compound & case & theory & remark & result \\
\hline
near-interface V_Si in the Si(001)/SiO2 system, interface model 3 & 0.5 Å into the Si from interface 1, Si coordination 4 & DFT-HSE06 & one site in one model; one charge is only metastable; includes a wider rearrangement of the stack; this method missed its lab check; includes rebonding & vertical trap level ET − EV(Si) for charge -1 → 0 1.07 eV; Franck-Condon relaxation energy in charge state 0 after the vertical transition from -1 0.83 eV; offset ΔQ of the potential energy minima in the configuration coordinate diagram, 0/-1 11.0 amu^½ Å \\
near-interfacial V_Si center in an Al2O3-on-Si(001) stack & on the Si side, 4.6 Å from interface 1 (Al2O3 on the top (001) face of Si), site with 4 Si nearest neighbors & DFT-HSE06 & one site in one model; a metastable level; a nearby site is lower; a lower state of another sort isn't counted; includes a wider rearrangement of the stack; not converged with the cell's size; this method missed its lab check; includes rebonding & vertical trap level ET − EV(Si) for charge 0 → -1 1.43 eV; Franck-Condon relaxation energy in charge state -1 after the vertical transition from 0 0.35 eV; vertical trap level ET − EV(Si) for charge -1 → 0 0.65 eV; Franck-Condon relaxation energy in charge state 0 after the vertical transition from -1 0.43 eV; offset ΔQ of the potential energy minima in the configuration coordinate diagram, 0/-1 6.1 amu^½ Å \\